a Pca2_1 HfO2 (111) slab in vacuum (6 cation layers) (P_s along c, 1 × (OH⁻ on the + face, H⁺ on the − face) adsorbed per cell of area 45 Å²) was studied in LDA on r²SCAN+rVV10 geometries (remark: not checked against measurements), where its specific surface energy (mean of both faces, relative to the crystal and free H2O at 0 K) equals 1.17 J m-2, its formation energy relative to monoclinic P21/c bulk and gas-phase H2O at 0 K equals 322.3 meV per cation, its parent bulk phase energy with the monoclinic (P21/c) bulk set to zero equals 48.6 meV per cation and its reaction energy ΔE per +/− charge pair deposited on the surfaces of the adsorbate-free slab, with H2O as reactant (negative if downhill) equals -3.014 eV.